{"compound": "MoSSe", "space_group": "P-3m1, #164", "system": "nanosheet, 2 layers", "method": "PBE+D3(BJ)", "avg. NN distance rNN [angstrom]": 2.446, "out-of-plane distance between the outermost atoms [angstrom]": 9.350, "average interlayer spacing [angstrom]": 6.049}
{"compound": "BaPbSn2O6", "space_group": "I-42m, #121", "system": "(100) face, 5.8 Å film", "method": "DFT (PBE)", "avg. NN distance rNN [angstrom]": 2.117, "vertical distance between the film's topmost and bottommost nuclei [angstrom]": 4.828, "minimum interatomic distance [angstrom]": 1.943}